Simulation summary

Crystal & Space group & Case & Functional & Remark & Result \\
\hline
monoclinic CoIr$_{4}$ & C2/m & - & DFT (r2SCAN) & - & lattice constant a 8.472 Å; lattice constant b 3.804 Å; lattice constant c 5.991 Å \\
orthorhombic Ga$_{7}$InSb$_{8}$ & Fmm2 & - & hybrid DFT (HSE06) & - & lattice constant a 8.756 Å; lattice constant b 17.51 Å; lattice constant c 12.37 Å \\
trigonal Cu$_{2}$GaNi$_{3}$ & P-3m1 & - & DFT (r2SCAN) & - & density of states within about 0.4 eV of the Fermi level 0.473 states/eV per atom \\
orthorhombic HfO$_{8}$SiSn$_{2}$ & Immm & neutral lithium interstitial, 24-atom supercell, elemental reference states & DFT (LDA) & doubtful: it includes the strain energy of another functional's geometry & defect formation energy 2.44 eV \\
FeNb2O6 & C2/m & (010) surface, 7.5 Å film & DFT (r2SCAN) & - & electron affinity 3.21 eV \\
cubic CuNiP & F-43m & gold on the nickel site, substitution level 1/8 & DFT (LDA) & doubtful: it includes the strain energy of another functional's geometry & substitution energy 1.59 eV \\
orthorhombic Cd$_{3}$HgSe$_{4}$ & Pmn2$_{1}$ & (010) surface, film thickness 14.9 Å & hybrid DFT (HSE06) & - & ionization potential 6.15 eV \\
tetragonal GaNi$_{2}$Sc$_{3}$ & P4/mmm & (101) surface, film thickness 12.0 Å & HISS & - & density of states within about 0.2 eV of the Fermi level 0.363 states/eV per atom \\